DFT results

formula & case & method & remark & result \\
\hline
amorphous InGaZnO_x (In/Ga/Zn molar ratio 1/2/1) & O atom (bonded to 2 Ga and 1 Zn; 3.90 Å from the defect) at an O vacancy holding two H (charge +2; as one H on metal and a hydroxyl; the missing O was bonded to 2 In, 1 Ga and 1 Zn; nearest metals Zn at 2.0 Å, In at 2.2 Å, In at 2.3 Å, Ga at 2.5 Å and In at 3.4 Å) & LAK on r2SCAN geometries & such values missed their lab check; a learned potential made the glass & nuclear quadrupole coupling constant C_Q of ¹⁷O 4.49 MHz \\
amorphous In-Zn mixed oxide with a molar In-to-Zn ratio of 5:1 & In atom (bonded to 6 O; 3.86 Å from the defect) at an O vacancy holding two H (charge +2; as one H on metal and a hydroxyl; the missing O was bonded to 3 In; nearest metals In at 2.0 Å, In at 2.3 Å, In at 2.7 Å, Zn at 2.8 Å and In at 3.5 Å) & LAK on r2SCAN geometries & such values missed their lab check, which had only other elements; a learned potential made the glass; the sign means little, as η is near 1 & ¹¹⁵In nuclear quadrupole coupling constant (C_Q) 169 MHz \\
amorphous InGaZnO_x (In/Ga/Zn molar ratio 3/2/1) & Ga atom (bonded to 4 O; 2.84 Å from the defect) at an O vacancy holding one H (charge -1; as H on metal; the missing O was bonded to 1 In, 1 Ga and 1 Zn; nearest metals In at 1.9 Å, Ga at 2.0 Å, Zn at 2.4 Å, In at 2.5 Å and Ga at 3.0 Å) & r²SCAN & such values missed their lab check; a learned potential made the glass; it may ionize in a larger cell; metals trap two of the electrons, and in HSE06 such forms are almost never as stable as charge +1; includes a lasting rearrangement of the glass; the sign means little, as η is near 1 & ⁷¹Ga quadrupolar coupling constant C_Q -15.7 MHz; EFG asymmetry parameter η 0.96 \\
single aluminum adatom at an A-type step, with its square microfacet, on Os(0001) & - & r2SCAN+rVV10 & - & nearest-neighbor Os distance at the step foot 2.57 Å; atoms-in-molecules (Bader) charge at the step foot 1.52 e; absolute Hirshfeld spin moment at the foot of the step 0.00 Bohr magnetons \\